## CuPd9Sb2 (space group P4/mmm)
DFT (r2SCAN) results
G-modulus: 47.0 GPa
elastic modulus: 129 GPa
Poisson coefficient: 0.37
density: 11.3 g/cm3
bulk modulus of elasticity: 166 GPa
Ranganathan–Ostoja-Starzewski anisotropy index: 0.92

## Ga2InSb3 (space group Cc)
r2SCAN+rVV10 results
electron DOS mass mde: 0.023 mₑ
NC (300 K): 8.6e+16 per cm³
energy separation to the next conduction band: 0.30 eV
effective hole mass: 0.31 mₑ
hole DOS mass mdh: 0.79 mₑ
effective density of states for holes at T = 300 K: 1.8e+19 per cm³

## Os3TiK2O12 (space group C2)
DFT (r2SCAN) results
heat of formation: -1.64 eV/atom

## Al8ZrHf3 (space group R3m)
DFT (r2SCAN) results
reflectivity (450 nm): 59 %
reflectivity (550 nm): 60 %
reflectivity (633 nm): 59 %
reflectivity (650 nm): 59 %

## GaCrF4 (space group C2/c)
r2SCAN+U results
dE_g/dP: -120 meV/GPa
calculated hydrostatic deformation potential of the gap (dE_g/dlnV): 4.74 eV
calculated logarithmic volume derivative of the minimum direct bandgap: 4.74 eV
d ln μ/d ln V of the magnetic moment μ: 0.02
bulk modulus of elasticity: 39.3 GPa

## C10H14Cl2MnN2O2 (space group P-1)
r2SCAN+rVV10 results
average spin moment per Mn atom including induced moments: 5 μB

## SnIn2BiSe4 (space group P2/m)
r2SCAN+rVV10 results
real part of the relative permittivity at 633 nm: -0.02
ε″(633 nm): 25

## PaGaSrO5 (space group C2/c)
r2SCAN shifted to the HSE06 gap+SOC results
n∞: 1.83
electronic dielectric constant: 3.36
refractive index at a wavelength of 589 nm: 1.86
static electronic birefringence: 0.027
birefringence Δn at 589 nm: 0.028
Abbe number (νd): 45

## LiRhI4 (space group C2/m)
r2SCAN+rVV10 results
heat of formation: -0.66 eV/atom

## IrRhTiSc (space group F-43m)
DFT (r2SCAN) results
σ_abs/V for a small spherical nanoparticle in water at λ = 400–700 nm: 14 μm²/μm³
σ_abs/V for a small spherical nanoparticle in water at λ = 700–1350 nm: 6.4 μm²/μm³

## Ba6Sb3O (space group Cmc21)
r2SCAN+rVV10 results
incompressibility: 25 GPa

## Ba2Pt4InSn (space group P-3m1)
DFT (r2SCAN) results
unscreened Drude plasma energy: 4.78 eV
smallest principal Drude plasma energy ħω_p: 1.02 eV
position of the lowest plasmon resonance: 10.64 eV
LSPR quality factor −ε′/ε″ (λ = 633 nm): 0.52
solar absorptance αs (opaque): 41 %
visible transmittance T_vis at a film thickness of 10 nm: 50 %